Computed values

KErS2 (R-3m) was studied in DFT-r2SCAN (remark: 4f moments left out), where its net magnetic moment μ equals 0.00 μB per atom.

chalcopyrite ZnSnAs2 (I-42d) was studied in HSE06+D3, where its net magnetic moment μ equals 0.00 μB per atom.

Within DFT-r2SCAN, NbSiSb (P4/nmm) is found to have a net magnetic moment μ of 0.00 μB per atom.

CsLi2Pt6 (P-62m) was studied in DFT-PBE, where its net magnetic moment μ equals 0.00 μB per atom.

CuGaCl4 (P-43n) was studied in DFT-r2SCAN, where its net magnetic moment μ equals 0.00 μB per atom.

Ti8C5 (R-3m) was studied in DFT-r2SCAN, where its net magnetic moment μ equals 0.00 μB per atom.

Within HSE06+D3, YOAt (C2/m) is found to have a net magnetic moment μ of 0.00 μB per atom.

Within DFT-r2SCAN, ThRhC2 (Amm2) is found to have a net magnetic moment μ of 0.00 μB per atom.

Li3AgTe2 (Ibam) was studied in DFT-r2SCAN, where its net magnetic moment μ equals 0.00 μB per atom.

PdCdSb (F-43m) was studied in DFT-PBE, where its net magnetic moment μ equals 0.00 μB per atom.

Within DFT-PBE, Ba3BiO (Pm-3m) is found to have a net magnetic moment μ of 0.00 μB per atom.

vacancy-ordered double perovskite Rb2HfI6 was studied in r²SCAN+rVV10, where its net magnetic moment μ equals 0.00 μB per atom.

Within DFT-PBE, LaZrRe4 (P-3m1) is found to have a net magnetic moment μ of 0.00 μB per atom.

Within DFT-r2SCAN, LaRuIn (P-62m) is found to have a net magnetic moment μ of 0.00 μB per atom.

Within DFT-r2SCAN, La2ThO5 (R-3m) is found to have a net magnetic moment μ of 0.00 μB per atom.

Within r²SCAN+rVV10, TlAg3Te2 (C2/m) is found to have a net magnetic moment μ of 0.00 μB per atom.